PET-OMat-S (machine-learned potential) run on AlGaO3 (space group R-3, #148), +1.5% biaxial strain parallel to (0001) finished: total energy per atom referenced to zero strain = 6.289 meV atom⁻¹, average in-plane stress (tensile positive) = 6.963 GPa
GGA-PBE run on TaNbCN (space group P-6, #174), +1% strain applied along the [0001] axis finished: V/N = 12.0 Å³ per atom
GGA-PBEsol run on ordered Si0.5Ge0.5 (space group P3m1, #156) finished: unit-cell parameter a = 3.914 Å, lattice parameter c = 12.92 Å, mass per unit volume = 3.903 g/cm³, mean nearest-neighbour (NN) spacing = 2.392 Å, minimum pair distance r_min around Si sites = 2.363 Å
GGA-PBE run on CO2 (space group P6222) finished: lowest Γ-point phonon frequency excluding acoustic modes (imaginary reported as negative) = -234.1 cm⁻¹
r²SCAN run on Sc2InN3 (space group P-3m1) finished: low-frequency dielectric constant = 41.5
GGA-PBEsol run on CoPdSi2 (space group Pmm2), on the lattice of CoNiSi2 finished: mean nearest-neighbour (NN) spacing = 2.263 Å, average distance from the Pd site to its 6 nearest neighbors = 2.375 Å
PBE+D3(BJ) run on tungsten diarsenide (WAs2) (space group I4/mmm, #139) finished: lowest Γ-point phonon frequency excluding acoustic modes (imaginary reported as negative) = 139.4 cm⁻¹
GFN1-xTB (tight binding) run on Mo4S5Se3 (space group P3m1), +1% biaxial strain in the (0001) plane (remark: doubtful: it relaxed to a cell whose proportions differ from the given one's by over 8%) finished: V/N = 19.1 Å³ per atom
PET-MAD-S 1.6 (machine-learned potential) run on 6H-ZnS (space group P63mc), started as P63mc finished: energy relative to the R3m phase = 0.43 meV atom⁻¹
PBE0@PBE run on ordered Ga0.5Al0.5BN2 (space group P-6m2, #187), at p = 1 GPa finished: theoretical minimum direct energy gap = 4.660 eV
r²SCAN run on In4YSc3N8 (space group P3m1), -2% biaxial strain in the (11-20) plane finished: V/N = 15.1 Å³ per atom
GGA-PBEsol run on KInOSe (space group Pmm2), -1.2% uniaxial strain along [100] finished: largest In–ligand distance in the first coordination shell = 2.118 Å, mean transverse normal strain = 0.256 %
DFT-LDA run on antiperovskite Cr3GaN (space group Pm-3m, #221), uniaxially strained by +3% along [111], zero transverse strain finished: N(E) within ~0.2 eV of E_F = 0.999 states/eV per atom, total energy per atom referenced to zero strain = 11.54 meV atom⁻¹, uniaxial tensile stress (negative in compression) = 11.24 GPa
GGA-PBE run on ScAl3O6 (space group Pm, #6), at the lattice parameters of GaAl3O6 finished: theoretical band gap = 3.39 eV
GGA-PBEsol run on Ruddlesden-Popper Sr2SnO4 (space group I4/mmm) finished: average electron effective mass = 0.35 m_e
SevenNet-0 (machine-learned potential) run on barium sulfite (BaSO3) (space group P21/m, #11) finished: enthalpy of formation = -2.22 eV/atom; vs expt.: formation enthalpy = -282.5 kcal/mol, or -2.45 eV/atom (298 K)
GGA-PBEsol run on ordered In2.5Ga0.5AlN3Sb (space group Pm, #6) finished: V/N = 16.8 Å³ per atom
PET-MAD-S 1.6+D3(BJ) (machine-learned potential) run on InSbI6 (space group R3, #146) finished: enthalpy of formation = -0.78 eV/atom
MACE-MPA-0 (machine-learned potential) run on TaNb3S8 (space group Cmmm) (remark: without LO-TO splitting) finished: ω_max(Γ) = 372 cm⁻¹
r²SCAN run on Zr2TiTaSi8 (space group P2) finished: N(E) within ~0.4 eV of E_F = 0.236 states/eV per atom
RPBE run on TiMo2ReS8 (space group P3m1, #156), +3% biaxial strain parallel to (0001) finished: largest local spin magnetic moment μ_spin = 0.041 Bohr magnetons
GGA-PBE run on Li2AgAl (space group F-43m, #216) finished: enthalpy of formation = -0.26 eV/atom
WC run on tetragonal PbTiO3 (space group P4mm), at 4 GPa finished: theoretical minimum direct energy gap = 1.947 eV
PW91 run on Pd3Ir (space group Pm-3m, #221) (remark: doubtful) finished: mean magnitude of the group velocity on the Fermi surface = 3.125 10⁵ m/s
PBEsol+D3(BJ) run on Al2AsSb (space group R3m) (remark: doubtful: it includes the strain energy of another functional's geometry) finished: enthalpy of formation = -0.14 eV/atom
GGA-PBE run on PbSi2CGe2 (space group Cm, #8) finished: V/N = 20.0 Å³ per atom
GGA-PBE run on Nb2CSi (space group Pmmn, #59) finished: mass per unit volume = 6.567 g/cm³, mean nearest-neighbour (NN) spacing = 2.251 Å, unit-cell parameter a = 3.125 Å, b lattice parameter = 4.780 Å, lattice parameter c = 7.648 Å, average distance from the Nb site to its 2 nearest neighbors = 2.146 Å
GGA-PBE run on InGa2P3 (space group Cmc21), +1% uniaxial strain along [100] finished: average electron effective mass = 0.08 m_e
HSE run on ordered PbSe0.25Te0.75 (space group R-3m, #166), uniaxially strained by +3% along [11-20], zero transverse strain finished: theoretical minimum direct energy gap = 1.178 eV
GGA-PBE run on SrPbRhO4 (space group I4mm, #107) (remark: doubtful: it includes the strain energy of another functional's geometry) finished: enthalpy of formation = -1.38 eV/atom
rigid-ion Morse (force field) run on rutile germania, +1% biaxial strain parallel to (001) finished: total energy per atom referenced to zero strain = 2.829 meV atom⁻¹, average in-plane stress (tensile positive) = 4.702 GPa
CHGNet 0.3.0+D3(BJ) (machine-learned potential) run on Hg2SSe (space group R3m), on the lattice of Cd2SSe finished: elastic stiffness constant C11 = 68.16 GPa, elastic stiffness constant C12 = 57.09 GPa, elastic stiffness constant C13 = 53.71 GPa, elastic stiffness constant C33 = 67.04 GPa, elastic stiffness constant C44 = -17.88 GPa